Ba impurity in a 8 nm Al₅Ga₁₇In₁₄N₃₆ layer
functional: HSE06 with charge correction, with the valence edge from PBE+U shifted to HSE06
energy of the defect level above the VB edge: 1.132 eV

Ba-doped Al₂₄Ga₁₂N₃₆
functional: VASP (PBE)
energy of the defect level above the VB edge: 1.039 eV
log₁₀ of the hole capture constant cp: -13.0 cm³/s
deep-level transient spectroscopy (DLTS) peak temperature: 733 K
radiative Cn: 0.377 10⁻¹³ cm³/s

C-doped GaN
functional: VASP (PBE+U)
energy of the defect level above the VB edge: 0.8810 eV
deep-level transient spectroscopy (DLTS) peak temperature: 402 K
emitted photon energy hν: 2.05 eV
radiative Cn: 0.485 10⁻¹³ cm³/s

As-doped Ga₃₂In₄N₃₆
functional: VASP (PBE+U)
energy of the defect level above the VB edge: 0.1578 eV
barrier to non-radiative hole capture: 0.00232 eV
deep-level transient spectroscopy (DLTS) peak temperature: 77.2 K
radiative Cn: 6.52 10⁻¹³ cm³/s

Sr-doped Al₁₂Ga₂₄N₃₆
functional: VASP (PBE+U)
energy of the defect level above the VB edge: 1.154 eV
barrier to non-radiative hole capture: 0.278 eV
deep-level transient spectroscopy (DLTS) peak temperature: 591 K
radiative Cn: 0.0871 10⁻¹³ cm³/s

C-doped Al₁₈Ga₁₈N₃₆
functional: VASP (PBE)
energy of the defect level above the VB edge: 0.6845 eV
barrier to non-radiative hole capture: 0.102 eV
radiative Cn: 1.09 10⁻¹³ cm³/s

Sb–Mg complex in Al₆Ga₃₀N₃₆
functional: VASP (HSE06 on PBE+U geometries)
energy of the defect level above the VB edge: 2.101 eV
deep-level transient spectroscopy (DLTS) peak temperature: 1770 K
emitted photon energy hν: 1.17 eV
radiative Cn: 0.223 10⁻¹³ cm³/s

Mg-doped Al₅Ga₃₁N₃₆
functional: VASP (HSE06 on PBE+U geometries)
energy of the defect level above the VB edge: 0.4023 eV
log₁₀ of the hole capture constant cp: -4.58 cm³/s
emitted photon energy hν: 2.83 eV
radiative Cn: 0.729 10⁻¹³ cm³/s

Ba in Ga₂₁In₁₅N₃₆ (700 nm thick, doping 1E17 cm-3)
functional: VASP (PBE+U)
energy of the defect level above the VB edge: 0.9892 eV
log₁₀ of the SRH-limited carrier lifetime: -9.04 s
open-circuit photovoltage: 1.32 V

Be in 10 nm of Ga18In18N36
functional: VASP (PBE+U)
energy of the defect level above the VB edge: 0.6548 eV
log₁₀ of the SRH-limited carrier lifetime: -9.18 s
IQE at 1000 A/cm²: 1.71 %

C-doped Al₂₄Ga₉In₃N₃₆
functional: VASP (PBE+U)
energy of the defect level above the VB edge: 1.326 eV
log₁₀ of the hole capture constant cp: -8.60 cm³/s
deep-level transient spectroscopy (DLTS) peak temperature: 650 K
radiative Cn: 0.399 10⁻¹³ cm³/s

Sr-doped Al₈Ga₂₈N₃₆
functional: VASP (PBE+U)
energy of the defect level above the VB edge: 1.124 eV
barrier to non-radiative hole capture: 0.211 eV
log₁₀ of the hole capture constant cp: -8.04 cm³/s
emitted photon energy hν: 2.08 eV

C in Al12Ga21In3N36
functional: VASP (HSE06 on PBE+U geometries)
energy of the defect level above the VB edge: 1.089 eV
deep-level transient spectroscopy (DLTS) peak temperature: 501 K
emitted photon energy hν: 1.88 eV
radiative Cn: 0.398 10⁻¹³ cm³/s

Mg–P complex in Al₃Ga₃₂In₁N₃₆
functional: VASP (PBE)
energy of the defect level above the VB edge: 0.6370 eV
deep-level transient spectroscopy (DLTS) peak temperature: 304 K
emitted photon energy hν: 2.49 eV
radiative Cn: 1.20 10⁻¹³ cm³/s

Mg-doped Al₁₄Ga₁₈In₄N₃₆
functional: VASP (PBE+U)
energy of the defect level above the VB edge: 0.3122 eV
log₁₀ of the hole capture constant cp: -5.14 cm³/s
emitted photon energy hν: 2.64 eV
radiative Cn: 0.444 10⁻¹³ cm³/s

As-doped Al₃₀Ga₆N₃₆
functional: VASP (PBE)
energy of the defect level above the VB edge: 0.6050 eV
barrier to non-radiative hole capture: 0.0675 eV
deep-level transient spectroscopy (DLTS) peak temperature: 306 K
radiative Cn: 6.15 10⁻¹³ cm³/s

Ca impurity in a 10 nm Ga₂₈In₈N₃₆ layer
functional: VASP (PBE+U)
energy of the defect level above the VB edge: 0.5684 eV
log₁₀ of the SRH-limited carrier lifetime: -3.91 s
log₁₀ of the internal quantum efficiency at a current density of 10 A/cm²: 1.93 %

Ba–O complex in Al₁Ga₃₄In₁N₃₆
functional: VASP (HSE06 on PBE+U geometries)
energy of the defect level above the VB edge: 0.8991 eV
emitted photon energy hν: 1.84 eV
radiative Cn: 0.873 10⁻¹³ cm³/s

Sr in 4 nm of Ga19In17N36
functional: VASP (PBE+U)
energy of the defect level above the VB edge: 0.7518 eV
e⁻ capture barrier: 0.141 eV
log₁₀ of the SRH-limited carrier lifetime: -8.40 s
IQE at 1000 A/cm²: 27.5 %

Mg-doped Al₁₀Ga₂₆N₃₆
functional: HSE06 with charge correction, and PBE+U band edges corrected to HSE06
energy of the defect level above the VB edge: 0.4708 eV

Mg-doped Al₁₆Ga₂₀N₃₆
functional: VASP (HSE06 on PBE+U geometries)
energy of the defect level above the VB edge: 0.4691 eV
barrier to non-radiative hole capture: 0.000716 eV
log₁₀ of the hole capture constant cp: -4.76 cm³/s
deep-level transient spectroscopy (DLTS) peak temperature: 191 K

Sr–O defect in a layer of Ga₁₈In₁₈N₃₆ of thickness 10 nm
functional: VASP (HSE06 on PBE+U geometries)
energy of the defect level above the VB edge: 0.4000 eV
e⁻ capture barrier: 0.283 eV

Ba–O in 20 nm of Ga17In19N36
functional: HSE06 with charge correction
energy of the defect level above the VB edge: 0.6772 eV

Be impurity in a 4 nm Ga₂₃In₁₃N₃₆ layer
functional: HSE06 with charge correction, with the valence edge from PBE+U shifted to HSE06
energy of the defect level above the VB edge: 0.7419 eV

C-doped Al₇Ga₂₉N₃₆
functional: HSE06 with charge correction, and PBE+U band edges corrected to HSE06
energy of the defect level above the VB edge: 1.089 eV
emitted photon energy hν: 2.15 eV

Be impurity in a 25 nm Ga₂₄In₁₂N₃₆ layer
functional: VASP (PBE+U)
energy of the defect level above the VB edge: 0.6493 eV
log₁₀ of the SRH-limited carrier lifetime: -6.53 s
log₁₀ of the internal quantum efficiency at a current density of 10 A/cm²: 1.84 %

Ca-doped Al₆Ga₃₀N₃₆
functional: VASP (PBE+U)
energy of the defect level above the VB edge: 0.7997 eV
deep-level transient spectroscopy (DLTS) peak temperature: 349 K
emitted photon energy hν: 2.32 eV
radiative Cn: 0.165 10⁻¹³ cm³/s

C-doped Al₁₃Ga₂₃N₃₆
functional: HSE06 with charge correction, and PBE+U band edges corrected to HSE06
energy of the defect level above the VB edge: 1.235 eV
emitted photon energy hν: 2.34 eV

Ba impurity in a 4 nm Ga₂₂In₁₄N₃₆ layer
functional: VASP (HSE06 on PBE+U geometries)
energy of the defect level above the VB edge: 1.104 eV
log₁₀ of the SRH-limited carrier lifetime: -9.39 s
IQE at 1000 A/cm²: 2.76 %

Ga₁₇In₁₉N₃₆:Ca (700 nm thick, background doping 1e18 cm⁻³)
functional: VASP (HSE06 on PBE+U geometries)
energy of the defect level above the VB edge: 0.5157 eV
log₁₀ of the SRH-limited carrier lifetime: -9.27 s
open-circuit photovoltage: 1.13 V
log10 of the dark current per unit area: -18.2 A/cm²

Na–S in Al30In6N36
functional: VASP (PBE+U)
energy of the defect level above the VB edge: 1.445 eV
log₁₀ of the hole capture constant cp: -10.1 cm³/s
deep-level transient spectroscopy (DLTS) peak temperature: 792 K
radiative Cn: 0.0944 10⁻¹³ cm³/s

Sr–O in 10 nm of Ga17In19N36
functional: VASP (PBE+U)
energy of the defect level above the VB edge: 0.3429 eV
IQE at 1000 A/cm²: 43.4 %